| Formula | System | Functional | Remark | Result |
|---|---|---|---|---|
| reaction HfCp(NH)Cl2* → HfCpNCl2* + H* on Hf/N-terminated HfN(100) | - | rev-vdW-DF2 | this method missed its lab check; the barrier may be too low, as DFT didn't follow the whole path | activation energy (E<sub>a</sub>) relative to the adsorbed reactant state 1.51 eV |
| CH<sub>3</sub>OH(ads) → CH<sub>2</sub>OH(ads) + H(ads) on Ru(10-15) with 1.2 nm⁻² of preadsorbed 2,3-dimethylbutadiene | 1.69 nm² cell, dmbd: 2,3-dimethylbutadiene | rev-vdW-DF2 | this method missed its lab check on clean surfaces' barriers | activation energy (E<sub>a</sub>) relative to the adsorbed reactant state 0.36 eV; activation barrier for the back reaction starting from separately adsorbed products 0.90 eV |
| dissociation of adsorbed HCOOH into adsorbed HCO and OH on Mo(110) with 2.3 cyclopentadienyl (Cp) per nm² already adsorbed | in-plane cell area 1.75 nm² | RPBE//rev-vdW-DF2 | - | activation energy (E<sub>a</sub>) relative to the adsorbed reactant state 0.17 eV; activation barrier for the back reaction starting from separately adsorbed products 1.29 eV |
| Si<sub>2</sub>Cl<sub>6</sub>* → 2 SiCl<sub>3</sub>* at the Si-terminated tetragonal MoSi<sub>2</sub>(112) surface covered beforehand by 6.5 Cl per square nanometre | in-plane cell area 1.24 nm² | r2SCAN+rVV10//rev-vdW-DF2 | the same calculation in rev-vdW-DF2 missed its lab check on clean surfaces' barriers; the surface itself rearranges; the layer rearranges into a higher form than its reference, and a lower one may exist; may include a further rebuilding of the surface; a lower path, on which other bonds change too, may exist | activation energy (E<sub>a</sub>) relative to the adsorbed reactant state 3.82 eV; apparent activation energy relative to the gas-phase reactant 3.29 eV |
| reaction Ir(CH2CHCHCH2)(Cp)* → Ir(CH2CHCCH2)(Cp)* + H* on Ir(211) precovered with 7.7 O per nm² | in-plane cell area 1.82 nm² | optB88-vdW//rev-vdW-DF2 | the same calculation in rev-vdW-DF2 missed its lab check on clean surfaces' barriers; the barrier may be too high, as the path starts above the reactants' lowest state | activation energy (E<sub>a</sub>) relative to the adsorbed reactant state 1.47 eV; apparent activation energy relative to the gas-phase reactant -0.89 eV |
| the reaction cyclo[CCCH2CHCCHCHCH]* → cyclo[CCCHCHCCHCHCH]* + H* on Rh(100) | - | r2SCAN+rVV10//rev-vdW-DF2 | the same calculation in rev-vdW-DF2 missed its lab check | activation energy (E<sub>a</sub>) relative to the adsorbed reactant state 0.99 eV |
| reaction Al(iPr-amd)Cl2* → Al(iPr-amd)Cl* + Cl* on Al/Cu-terminated η2-CuAl(001) (axes b < c < a) | iPr-amd: N,N'-diisopropylacetamidinate | r2SCAN+rVV10//rev-vdW-DF2 | the same calculation in rev-vdW-DF2 missed its lab check | activation energy (E<sub>a</sub>) relative to the adsorbed reactant state 0.02 eV; apparent activation energy relative to the gas-phase reactant -1.81 eV |
| the reaction SiH3Cl* → SiH2Cl* + H* on Si-terminated PtSi(011) (axes b < a < c) precovered with 3.8 CH2CHCH2 per nm² | 1.58 nm² cell | r2SCAN+rVV10//rev-vdW-DF2 | the same calculation in rev-vdW-DF2 missed its lab check on clean surfaces' barriers | activation energy (E<sub>a</sub>) relative to the adsorbed reactant state 0.96 eV; activation barrier for the back reaction starting from separately adsorbed products 1.52 eV; apparent activation energy relative to the gas-phase reactant 0.59 eV |